{"formula": "Ba15Zr4Ti12SnO48", "sg": "R3m", "xc": "the Bethe-Salpeter equation (on r2SCAN's bands)", "BSE binding energy of the lowest singlet exciton [eV]": 0.487, "E(S1) − E(T1) [meV]": 49.8}
{"formula": "BaW2O6", "sg": "C2/m", "case": "gap: G0W0", "xc": "the Bethe-Salpeter equation (on r2SCAN's bands)", "BSE binding energy of the lowest singlet exciton [eV]": 1.140, "energy offset ΔE of the lowest optically bright exciton from the lowest singlet state [meV]": 228, "energy difference ΔE between the first non-dark singlet state and the lowest singlet state [meV]": 228, "first bright exciton's total oscillator strength [per nm³]": 0.21, "polarization-maximized oscillator strength of the lowest bright excitonic transition [per nm³]": 0.6, "E(S1) − E(T1) [meV]": 370.9}
{"formula": "BaZnO2 (barium zinc oxide)", "sg": "P3121, No. 152", "xc": "the Bethe-Salpeter equation (on r2SCAN's bands)", "BSE binding energy of the lowest singlet exciton [eV]": 0.333, "energy offset ΔE of the lowest optically bright exciton from the lowest singlet state [meV]": 0.000, "energy difference ΔE between the first non-dark singlet state and the lowest singlet state [meV]": 0.000, "first bright exciton's total oscillator strength [per nm³]": 0.97, "polarization-maximized oscillator strength of the lowest bright excitonic transition [per nm³]": 1.5}
{"formula": "O5 Sr3 Ti1", "sg": "I4/mcm, No. 140", "xc": "the Bethe-Salpeter equation (on r2SCAN's bands)", "BSE binding energy of the lowest singlet exciton [eV]": 0.632, "energy offset ΔE of the lowest optically bright exciton from the lowest singlet state [meV]": 257, "energy difference ΔE between the first non-dark singlet state and the lowest singlet state [meV]": 24, "first bright exciton's total oscillator strength [per nm³]": 0.70, "polarization-maximized oscillator strength of the lowest bright excitonic transition [per nm³]": 2.1, "E(S1) − E(T1) [meV]": 18.7}
{"formula": "CaLa2S4", "sg": "I-42d", "case": "gap: HSE06", "xc": "the Bethe-Salpeter equation (on r2SCAN's bands)", "BSE binding energy of the lowest singlet exciton [eV]": 0.150, "energy difference ΔE between the first non-dark singlet state and the lowest singlet state [meV]": 0.000}
{"formula": "gamma-Ba4Ta2O9", "sg": "P63/m, No. 176", "xc": "the Bethe-Salpeter equation (on r2SCAN's bands)", "BSE binding energy of the lowest singlet exciton [eV]": 1.186, "energy offset ΔE of the lowest optically bright exciton from the lowest singlet state [meV]": 205, "energy difference ΔE between the first non-dark singlet state and the lowest singlet state [meV]": 205, "first bright exciton's total oscillator strength [per nm³]": 0.13, "polarization-maximized oscillator strength of the lowest bright excitonic transition [per nm³]": 0.2, "E(S1) − E(T1) [meV]": 114.5}
{"formula": "Ba1 O16 Ta6", "sg": "Amm2, No. 38", "case": "gap: HSE06", "xc": "the Bethe-Salpeter equation (on r2SCAN's bands)", "BSE binding energy of the lowest singlet exciton [eV]": 0.602, "energy difference ΔE between the first non-dark singlet state and the lowest singlet state [meV]": 53, "E(S1) − E(T1) [meV]": 15.0}
{"formula": "Ca3Ti2O7", "sg": "Cmc21", "case": "gap: HSE06", "xc": "the Bethe-Salpeter equation (on r2SCAN's bands)", "BSE binding energy of the lowest singlet exciton [eV]": 0.527, "energy offset ΔE of the lowest optically bright exciton from the lowest singlet state [meV]": 104, "energy difference ΔE between the first non-dark singlet state and the lowest singlet state [meV]": 47, "first bright exciton's total oscillator strength [per nm³]": 0.21, "polarization-maximized oscillator strength of the lowest bright excitonic transition [per nm³]": 0.6, "E(S1) − E(T1) [meV]": 17.0}
{"formula": "SrB4O7 (strontium tetraborate)", "sg": "Pmn21, No. 31", "xc": "the Bethe-Salpeter equation (on r2SCAN's bands)", "BSE binding energy of the lowest singlet exciton [eV]": 1.299, "energy offset ΔE of the lowest optically bright exciton from the lowest singlet state [meV]": 0.000, "energy difference ΔE between the first non-dark singlet state and the lowest singlet state [meV]": 0.000, "first bright exciton's total oscillator strength [per nm³]": 0.63, "polarization-maximized oscillator strength of the lowest bright excitonic transition [per nm³]": 1.9, "E(S1) − E(T1) [meV]": 92.4}
{"formula": "Ca1 I2 N2 Sr3", "sg": "Cm, No. 8", "xc": "the Bethe-Salpeter equation (on r2SCAN's bands)", "BSE binding energy of the lowest singlet exciton [eV]": 0.481, "energy offset ΔE of the lowest optically bright exciton from the lowest singlet state [meV]": 78, "energy difference ΔE between the first non-dark singlet state and the lowest singlet state [meV]": 0.000, "first bright exciton's total oscillator strength [per nm³]": 0.27, "polarization-maximized oscillator strength of the lowest bright excitonic transition [per nm³]": 0.8, "E(S1) − E(T1) [meV]": 88.7}
{"formula": "Ba2 Cu2 O3", "sg": "C2/m, No. 12", "xc": "the Bethe-Salpeter equation (on r2SCAN's bands)", "BSE binding energy of the lowest singlet exciton [eV]": 0.998, "energy offset ΔE of the lowest optically bright exciton from the lowest singlet state [meV]": 258, "energy difference ΔE between the first non-dark singlet state and the lowest singlet state [meV]": 0.000, "first bright exciton's total oscillator strength [per nm³]": 0.42, "polarization-maximized oscillator strength of the lowest bright excitonic transition [per nm³]": 1.3, "E(S1) − E(T1) [meV]": 227.0}
{"formula": "Ba3SrTi4O12", "sg": "I4mm", "xc": "the Bethe-Salpeter equation (on r2SCAN's bands)", "BSE binding energy of the lowest singlet exciton [eV]": 0.478, "E(S1) − E(T1) [meV]": 16.4}
{"formula": "O56 Ti1 V16 Zr7", "sg": "R-3, No. 148", "case": "gap: HSE06", "xc": "the Bethe-Salpeter equation (on r2SCAN's bands)", "BSE binding energy of the lowest singlet exciton [eV]": 0.993}
{"formula": "tetragonal strontium hafnium oxide", "xc": "the Bethe-Salpeter equation (on r2SCAN's bands)", "BSE binding energy of the lowest singlet exciton [eV]": 0.629, "energy offset ΔE of the lowest optically bright exciton from the lowest singlet state [meV]": 174, "energy difference ΔE between the first non-dark singlet state and the lowest singlet state [meV]": 174, "first bright exciton's total oscillator strength [per nm³]": 1.11, "polarization-maximized oscillator strength of the lowest bright excitonic transition [per nm³]": 3.3, "E(S1) − E(T1) [meV]": 56.1}
{"formula": "Ge1 K1 Na1 O3", "sg": "Pna21, No. 33", "xc": "the Bethe-Salpeter equation (on r2SCAN's bands)", "BSE binding energy of the lowest singlet exciton [eV]": 0.971, "energy offset ΔE of the lowest optically bright exciton from the lowest singlet state [meV]": 0.000, "energy difference ΔE between the first non-dark singlet state and the lowest singlet state [meV]": 0.000, "first bright exciton's total oscillator strength [per nm³]": 0.27, "polarization-maximized oscillator strength of the lowest bright excitonic transition [per nm³]": 0.8, "E(S1) − E(T1) [meV]": 305.6}
{"formula": "Ba3 S5 Si1", "sg": "Pnma, No. 62", "xc": "the Bethe-Salpeter equation (on r2SCAN's bands)", "BSE binding energy of the lowest singlet exciton [eV]": 0.396, "energy offset ΔE of the lowest optically bright exciton from the lowest singlet state [meV]": 219, "energy difference ΔE between the first non-dark singlet state and the lowest singlet state [meV]": 0.000, "E(S1) − E(T1) [meV]": 66.6}
{"formula": "ilmenite-type TlSbO3", "xc": "the Bethe-Salpeter equation (on r2SCAN's bands)", "BSE binding energy of the lowest singlet exciton [eV]": 0.390, "energy offset ΔE of the lowest optically bright exciton from the lowest singlet state [meV]": 0.000, "energy difference ΔE between the first non-dark singlet state and the lowest singlet state [meV]": 0.000, "first bright exciton's total oscillator strength [per nm³]": 0.53, "polarization-maximized oscillator strength of the lowest bright excitonic transition [per nm³]": 1.6, "E(S1) − E(T1) [meV]": 82.9}
{"formula": "ordered Mg0.8Hg0.2S", "sg": "I-4, No. 82", "case": "gap: HSE06", "xc": "the Bethe-Salpeter equation (on r2SCAN's bands)", "BSE binding energy of the lowest singlet exciton [eV]": 0.254, "energy offset ΔE of the lowest optically bright exciton from the lowest singlet state [meV]": 0.000, "energy difference ΔE between the first non-dark singlet state and the lowest singlet state [meV]": 0.000, "first bright exciton's total oscillator strength [per nm³]": 1.87, "polarization-maximized oscillator strength of the lowest bright excitonic transition [per nm³]": 2.8, "E(S1) − E(T1) [meV]": 350.6}
{"formula": "Mg(NO3)2", "sg": "Pa-3", "xc": "the Bethe-Salpeter equation (on r2SCAN's bands)", "BSE binding energy of the lowest singlet exciton [eV]": 4.515, "energy offset ΔE of the lowest optically bright exciton from the lowest singlet state [meV]": 2908, "energy difference ΔE between the first non-dark singlet state and the lowest singlet state [meV]": 2908, "E(S1) − E(T1) [meV]": 427.1}
{"formula": "Ga1 Ge1 O3", "sg": "P-31m, No. 162", "xc": "the Bethe-Salpeter equation (on r2SCAN's bands)", "BSE binding energy of the lowest singlet exciton [eV]": 0.260, "energy offset ΔE of the lowest optically bright exciton from the lowest singlet state [meV]": 0.000, "energy difference ΔE between the first non-dark singlet state and the lowest singlet state [meV]": 0.000, "first bright exciton's total oscillator strength [per nm³]": 0.92, "polarization-maximized oscillator strength of the lowest bright excitonic transition [per nm³]": 2.8, "E(S1) − E(T1) [meV]": 96.5}